DFT results

CoNi2Cu (R3m) by EAM (force field) => G_Hill 74.57 GPa, Hill-averaged Young's modulus 194.0 GPa, elastic modulus C11 289.1 GPa, elastic modulus C12 112.8 GPa, elastic modulus C13 87.33 GPa, elastic modulus C33 305.0 GPa